Calculated properties

| Crystal | Space group | Case | Theory | Remark | Result |
|---|---|---|---|---|---|
| aqueous cleavage of the B-O bond of BF2-OSi(OH)3 (a cluster model of borosilicate glass) by HF with HCl | - | 3 further explicit waters, etchant at 1 mol/L, its parts already together, associative path | LC-ωPBE-D3(BJ)/SMD//B3LYP-D4 | this method missed its lab check; no saddle was found, so a constrained structure stands in for it | Gibbs energy of the first transition state relative to the separated reactants (B-F forms and H transfer, 25 °C) 20.3 kJ/mol; Gibbs energy of the third transition state relative to the separated reactants (B-O breaks, 25 °C) 42.4 kJ/mol |
| 4H-SiC | P63mc | F on C's site next to Ge on Si's site, 4H polytype, charge -1, on the C site with 4 Si at 1.88 to 1.90 Å and the Si site with 4 C at 1.88 to 1.89 Å | DFT (r2SCAN) | such values missed their lab check; the frozen core may make Si's shifts 10 to 20% too large | initial-state Si 2p binding-energy shift from the perfect crystal (one atom 2.2 Å from the defect's centre) 0.12 eV; initial-state Si 2p binding-energy shift from the perfect crystal (one atom 2.3 Å from the defect's centre) 0.42 eV; initial-state Si 2p binding-energy shift from the perfect crystal (one atom 2.9 Å from the defect's centre) -1.05 eV; initial-state Si 2p binding-energy shift from the perfect crystal (one atom 3.3 Å from the defect's centre) -0.41 eV; initial-state Si 2p binding-energy shift from the perfect crystal (one atom 3.5 Å from the defect's centre, the lower in value of 2 sorts there) -0.41 eV; initial-state Si 2p binding-energy shift from the perfect crystal (one atom 3.5 Å from the defect's centre, the higher in value of 2 sorts there) -0.32 eV |
| SiH3CH3 adsorbed on Si-terminated tetragonal MoSi2(112) precovered with 16.9 Si per nm² | - | 1.24 nm² cell | RPBE//rev-vdW-DF2 | the same calculation in rev-vdW-DF2 missed its lab check on clean surfaces; the surface itself rearranges; the layer rearranges into a lower form than its reference; the layer has a lower arrangement that the search missed | adsorption energy (negative if bound) 0.20 eV; change in adsorption energy from the clean surface (positive if weaker) 0.06 eV |
| amorphous-phase ZrO2 | - | reaction Zr-O + CH3OH → Zr-OCH3 + H-O of one molecule with one Zr-O bond, at one 2.02 Å bond picked for a low transition state, with the attacked Zr bonded to 6 O, and the leaving O to 3 Zr at angles of 130° and 132° to the bond | rev-vdW-DF2 on r²SCAN+rVV10 geometries | barely checked against measurements; a learned potential made the glass; other bonds change too; probably about 0.2 eV too low, to judge by coupled cluster on molecules; the search is unsure in glasses with a metal; the attacked bond doesn't fully break | transition-state energy (relative to the free gas and the empty glass) 1.24 eV; activation barrier (from the molecule's lowest state beside the bond) 0.74 eV |